First-principles data

Q: What does DFT-r2SCAN give for Ni1 Pd2 Ti6 W3 (space group Immm)?
A: The formation energy from the elements is -0.24 eV atom⁻¹.